DFT results

Within a collision-limit estimate on ωB97M(2)//PBE0-D3(BJ), the gas-phase reaction P(NMe2)3 → P(NMe2)2 + NMe2 (remark: not checked against measurements) is found to have a log10(k∞,max/s⁻¹) at 200 °C of -11.9, a log10(k∞,max/s⁻¹) at 300 °C of -6.2 and a log10(k∞,max/s⁻¹) at 400 °C of -2.3. Within r2SCAN+rVV10 on r2SCAN geometries, cleavage along the (111) plane of Au in #225 (bulk interplanar distance at the cut d = 2.38 Å) (remark: not checked against measurements) is found to have an ideal work of separation to form two surfaces relaxed with (1×1) periodicity of 2.40 J/m^2, an unrelaxed work of separation (both surfaces combined) of 2.41 J/m^2 and an ideal cleavage strength (rigid separation, estimated at the opening where the r2SCAN stress peaks) of 15.1 GPa. Within r2SCAN with semicore states, an O atom (bonded to 2 In, 1 Ga and 1 Zn at 1.99 to 2.22 Å) in a-InGaZnO (In:Ga:Zn = 1:2:1) (defect-free quenched configuration #4) (remark: such values missed their lab check; a learned potential made the glass) is found to have an electric quadrupole coupling constant C_Q of the O-17 nucleus of -2.00 MHz. Within LAK + Boltzmann transport with a constant mean free path, Nb6Zn7 in R-3m (r2SCAN structure) (remark: not checked against measurements) is found to have a transverse ordinary magnetoresistance Δρ/ρ0 (three-axis mean, B × mean free path = 100 T·nm) of 4.7 %, a transverse ordinary magnetoresistance Δρ/ρ0 (three-axis mean, B × mean free path = 1000 T·nm) of 120 %, an orbital LMR at B × MFP = 100 T nm (mean of three axes) of 2.2 % and an orbital LMR at B × MFP = 1000 T nm (mean of three axes) of 34 %.